Calculated properties

crystal & symmetry & case & method & remark & result & experimental value \\
\hline
SnAuCuAg & F$\bar{4}$3m, cubic & - & PET-OMat-S (machine-learned potential) & - & average volume per atom 18.1 Å3/atom & - \\
BiS$_2$ & C2/m, monoclinic & - & PET-OMat-S (machine-learned potential) & doubtful: it includes the strain energy of another functional's geometry & E$_f$ -0.25 eV atom⁻¹ & - \\
VTaLi$_2$O$_6$ & C2/m, monoclinic & using the Li$_2$TaNbO$_6$ cell parameters & r2SCAN0 & - & calculated E$_g$^dir 4.053 eV & - \\
TaLaO$_4$ & P4/mmm, tetragonal & using the LuTaO$_4$ cell parameters & LDA (VWN) & doubtful & directionally averaged hole effective mass (harmonic mean) 1.009 m_e & - \\
V$_2$O$_5$ & I4/mmm, tetragonal & under an applied pressure of 16 GPa & PBEsol & - & calculated bandgap energy 0.00 eV & V2O5 (Pmmn) at ambient pressure: band gap = 2.3 eV \\
NaLi$_2$As & Fm$\bar{3}$m, cubic & - & SCAN & - & C44 29.73 GPa; Poisson's ratio (Voigt–Reuss–Hill average) 0.185; polycrystalline longitudinal elastic wave velocity v$_l$ 4.958 km s⁻¹; aggregate shear-wave velocity V$_S$ 3.083 km s⁻¹; Debye temperature from elastic constants 399.7 K & - \\
BiLiSbCl & R3m, rhombohedral & under an applied pressure of 1 GPa & LDA & - & calculated bandgap energy 0.56 eV & - \\
ordered Hf$_{0.25}$Zr$_{0.75}$C & Pm$\bar{3}$m, cubic & under uniaxial strain of -2% in the [111] direction & PBEsol & - & electronic density of states near the Fermi level (within about 0.2 eV) 0.132 states/eV per atom; strain-induced change in total energy 6.398 meV atom⁻¹; applied uniaxial stress (σ > 0 for tension) -7.915 GPa & - \\
Ni$_3$Fe$_2$Mn & P2/m, monoclinic & (001) plane strained biaxially by +2% & PBE & - & total magnetic moment per atom 1.78 μB/atom & - \\
WSrBa$_2$O$_6$ & R$\bar{3}$, rhombohedral & - & PBEsol & - & average volume per atom 15.6 Å3/atom & - \\
CSi$_3$ & P$\bar{4}$m2, tetragonal & - & PET-OMat-S (machine-learned potential) & - & K$_0$ 124 GPa & - \\
ordered Bi$_2$S$_{1.5}$Te$_{1.5}$ & - & 2D sheet & revPBE+D3(BJ) & - & conduction band minimum below the vacuum level 4.66 eV & - \\
PtHfSe$_2$Te$_2$ & P2/m, monoclinic & - & PBE+SOC & doubtful & electronic density of states near the Fermi level (within about 0.2 eV) 0.323 states/eV per atom & - \\
ordered NaCl$_{0.5}$Br$_{0.5}$ & R$\bar{3}$m, rhombohedral & (10$\bar{1}$0) plane strained biaxially by -1% & PBE & - & lowest Γ-point phonon frequency excluding acoustic modes (imaginary reported as negative) 87.78 cm⁻¹; direction-averaged optical dielectric constant 2.681; orientationally averaged refractive index in the long-wavelength limit 1.637 & - \\
Sn$_4$Cu$_3$Au & P$\bar{6}$m2, hexagonal & sheared by +1.8% between the [1$\bar{1}$00] and [0001] axes & PBE & - & electronic density of states near the Fermi level (within about 0.4 eV) 0.337 states/eV per atom & - \\
B2 FeCo & Pm$\bar{3}$m, cubic & - & PBEsol & - & polycrystalline longitudinal elastic wave velocity v$_l$ 6.354 km s⁻¹; aggregate shear-wave velocity V$_S$ 3.393 km s⁻¹; Debye temperature from elastic constants 507.9 K & - \\